DFT results

With RPBE//rev-vdW-DF2, we obtain for the reaction MoCp2Cl2* → MoCp2Cl* + Cl* on Mo(110) precovered with 11.4 O per nm² (supercell area of 1.75 nm²) (remark: the layer has a lower arrangement that the search missed; the barrier may be far too high, as the path may not begin at the reactant's lowest pose; the layer rearranges into a higher form than its reference, and a lower one may exist; any barrier to entering the layer is left out; no saddle was found on the path) a top of the proposed energy profile, with the gas-phase reactant as the zero of energy of -0.36 eV. With r2SCAN+rVV10, we obtain for (Li, Al)-codoped w-ZnO with Li on 4.17% and Al on 4.17% of cation sites (fully relaxed, one Zn44Li2Al2O48 SQS, uniform switching through the layered hexagonal (P6_3/mmc) structure) a cell volume per cation at the saddle point of 22.14 Å^3, a c/a ratio at the transition state of 1.306 and a theoretical VBM–CBM gap (at the transition state) of 1.43 eV. With r2SCAN+rVV10, we obtain for one Ne atom in Al2SiO5 glass (at one cell's bottleneck, in a ring of 3 Al, 3 Si and 6 O atoms, centred 1.69 Å from the nearest atom of the undisturbed glass, closest contact Ne to O 2.36 Å, at the transition state) (remark: a learned potential made the glass) a Ne Bader charge of -0.05 e, a largest atomic displacement u_max (glass atoms only) of 0.70 angstrom and a strain energy stored in the glass of 0.45 eV. Calculations on Bi_W in a-Ta40W35Si25 (site-averaged) with DFT (r2SCAN) (remark: not checked against measurements; a learned potential made the glass; only 1 site gave a value; sites were chosen for an easy hop of the host's atom) yield a vacancy-mediated migration barrier into an adjacent W vacancy of 0.19 eV. With PBE0-D3(BJ)//ωB97X-D3(BJ), we obtain for the gas-phase ligand-exchange reaction WOF4 + Al(C2H5)3 → WO(C2H5)F3 + Al(C2H5)2F (remark: not checked against measurements) a TS enthalpy at 298 K relative to separated reactants (singlet pathway, step 2 of 2) of -56.3 kJ mol⁻¹. With transition-state theory on r2SCAN+rVV10, we obtain for one He atom in non-crystalline SiOₓ of composition x = 1.5 (Si44O66 cell) (at one cell's bottleneck, in a ring of 7 Si and 7 O atoms, centred 2.3 Å from the nearest atom of the undisturbed glass, closest contact He to O 2.42 Å) (remark: not checked against measurements; the glass is a bond-switching model; uncertain by an order of magnitude or more; a real film may be far more permeable) a decimal logarithm of the permeability P (mol m⁻¹ s⁻¹ Pa⁻¹) of that simulation cell in the dilute-gas limit at 25 °C of -16.3, a decimal logarithm of the permeability P (mol m⁻¹ s⁻¹ Pa⁻¹) of that simulation cell in the dilute-gas limit at 200 °C of -15.1, a decimal logarithm of the permeability P (mol m⁻¹ s⁻¹ Pa⁻¹) of that simulation cell in the dilute-gas limit at 400 °C of -14.5 and a decimal logarithm of the permeability P (mol m⁻¹ s⁻¹ Pa⁻¹) of that simulation cell in the dilute-gas limit at 900 °C of -13.8. Calculations on an O atom (bonded to 1 Ga and 2 Zn; 2.84 Å from the defect) at an O vacancy holding one H (charge +1; as H on metal; the missing O was bonded to 2 Ga and 1 Zn; nearest metals Ga at 2.1 Å, Zn at 2.3 Å, Ga at 2.4 Å, Ga at 3.0 Å and Zn at 3.2 Å) in amorphous Ga-Zn oxide (Ga:Zn = 1:2) with LAK on r2SCAN geometries (remark: such values missed their lab check; a learned potential made the glass; includes a lasting rearrangement of the glass) yield a ¹⁷O quadrupolar coupling constant C_Q of 3.95 MHz. With HSE06 ΔSCF, we obtain for an O atom (bonded to 1 Si at 1.56 Å and 1 Hf at 2.00 Å with an angle of 126°; 4.0 Å from the defect's centre; 0.1 Å into the amorphous HfO2 from the SiO2/HfO2 interface nearest the channel's upper face) at an O vacancy (charge 0; 3.5 Å into the amorphous HfO2 from the SiO2/HfO2 interface nearest the channel's upper face) in a stack of Si(001)/SiO2/HfO2 stack (remark: atoms' shifts narrowly missed their lab check; one small model of the interface; includes this model's interface dipole) an O 1s XPS chemical shift from the mean line inside the amorphous SiO2 on the top face of the channel in the defect-free stack of -1.62 eV. Calculations on interstitial hydrogen in amorphous indium yttrium oxide (In:Y = 5:1) with hybrid DFT (HSE06) (remark: a learned potential made the glass; not checked against measurements; the RPA puts such levels lower in energy) yield a site-to-site standard deviation of the charge transition level ε(+1/-1) with the -1 state restricted to the hydride of 0.26 eV. Calculations on Pca2₁ HfO2 with 12.5% La on cation sites and compensating vacancies on 3.12% of O sites, dopants filling adjacent cation planes perpendicular to the b axis in turn (mechanically free, Hf28La4O62 cell, monodomain, long axis as 1, polarization as 3, sign of P taken from the fluorite reference) with r2SCAN+rVV10 yield an e33^clamped-ion of 0.49 C m⁻², an internal-strain part of the piezoelectric stress constant e33 of -2.02 C m⁻² and a frozen-ion elastic constant C33 of 419 GPa. Calculations on the (Be_Al–B_Al) defect complex in wurtzite aluminium nitride (charge 0, spin 1/2, about C1 symmetry, nucleus: Be with 3 N at 1.70 to 1.71 Å, part of the defect, 2.74 Å from the atom with the most spin) with hybrid DFT (HSE06) yield a principal ⁹Be hyperfine coupling smallest in magnitude of 0.04 MHz, an intermediate-magnitude principal ⁹Be hyperfine value of 1.61 MHz and a largest-magnitude principal ⁹Be hyperfine value of 1.65 MHz. Calculations on an O atom (neighbours Ga at 1.89 Å (which has 5 O), Ga at 2.00 Å (5 O), Zn at 2.06 Å (5 O), Ga at 2.07 Å (5 O); 3.49 Å from the defect) at interstitial H (charge -1; as H on metal; nearest metals Ga at 1.6 Å, Ga at 2.7 Å, Ga at 3.2 Å, Ga at 3.2 Å and Zn at 3.4 Å) in Ga-Zn-O in the amorphous phase (Ga:Zn at. ratio 5:1) with DFT (r2SCAN) (remark: such values missed their lab check; a learned potential made the glass; usually not the lowest form at this charge; includes a lasting rearrangement of the glass) yield a ¹⁷O quadrupolar coupling constant C_Q of 3.03 MHz and an EFG asymmetry parameter η of 0.26.